Simulation summary

BEEF-vdW run on CuAl2 in Cmcm finished: electronic DOS in a window of about ±0.2 eV centered on the Fermi energy = 0.341 states/eV per atom
DFT-HSE06 run on MnRhPtSn in F-43m finished: E_form = -0.70 eV per atom
DFT (LDA) run on In3AlCd2Y6 in I4mm finished: electronic DOS in a window of about ±0.4 eV centered on the Fermi energy = 0.683 states/eV per atom
PET-OMat-S (machine-learned potential) run on Pt2PdFe in P4/mmm, +1.5% uniaxial strain parallel to [110] finished: lowest optical phonon frequency at Γ (imaginary shown as negative) = 102.5 cm-1
rVV10 run on Ge2TeSe4S2 in C2, -1% uniaxial strain along [010] finished: mean atomic volume = 24.5 Å³ per atom
DFT-r2SCAN run on Ba4SbICl4 in Cm, +1.5% uniaxial strain parallel to [010] finished: mean atomic volume = 39.2 Å³ per atom
DFT-r2SCAN run on HgCd2S2Te in Imm2, -1.5% (010) biaxial strain finished: calculated smallest direct gap = 0.416 eV
DFT-PBEsol run on Mg2AgInSe4 in I-42m, -1.5% biaxial strain in the (100) plane (remark: doubtful) finished: static dielectric constant ε_0 = 9.2
DFT-PBEsol run on MoYRa2O6 in Fm-3m, (001)-plane biaxial strain: +1.5%, cell clamped out of plane (remark: without LO-TO splitting) finished: top zone-centre optical mode = 720 cm-1
DFT-HSE06 run on ZnSiAs2 in R3m finished: electronic DOS in a window of about ±0.2 eV centered on the Fermi energy = 0.041 states/eV per atom
SG4 run on Cu3ScMg2 in P4/mmm finished: lowest optical phonon frequency at Γ (imaginary shown as negative) = 100.6 cm-1
DFT-r2SCAN run on Ni2Sc2Ge in Immm finished: electronic DOS in a window of about ±0.2 eV centered on the Fermi energy = 0.700 states/eV per atom